Calculations on Ca3 Ge1 O5 [P-43m] (in the unit cell of Sr₃GeO₅) with AM05 yield a calculated minimum direct band gap of 2.327 eV. Calculations on Mg2HgCdTe4 [P3m1] with PBEsol yield a calculated minimum direct band gap of 0.564 eV. With DSH, we obtain for GaBN2 [P3m1] a calculated minimum direct band gap of 5.231 eV. Calculations on Hg3 S2 Te3 Zn2 [Imm2] with HISS yield a calculated minimum direct band gap of 0.852 eV. With HSE06, we obtain for Ba2 La1 Nb1 O6 [Fm-3m] a calculated minimum direct band gap of 4.605 eV. With HSE06, we obtain for 2H-SrNiO₃ a calculated minimum direct band gap of 3.324 eV and a hole effective mass mh* harmonically averaged over directions of 2.588 m0. Calculations on C₆H₁₄N₄O₄S₂ [P-1] (at 2 GPa) with evGW0@r2SCAN yield a calculated minimum direct band gap of 5.790 eV. With rMS-RPBEl, we obtain for La2 Nb2 O9 Pb1 [I4/mmm] (in the unit cell of BaLa₂Nb₂O₉) a calculated minimum direct band gap of 2.248 eV. Calculations on Al5 As3 Ga2 P4 [R3m] with HSE06 yield a calculated minimum direct band gap of 2.517 eV. Calculations on Al1 As3 Ga5 Sb3 [P3m1] with HSE06 yield a calculated minimum direct band gap of 0.249 eV. With GW (G0W0 from PBE), we obtain for scheelite-type RbReO₄ (+2% (100) biaxial strain) a calculated minimum direct band gap of 7.253 eV. With HSE06, we obtain for Ca1 Cd1 H1 P1 [P6₃mc] a calculated minimum direct band gap of 2.421 eV.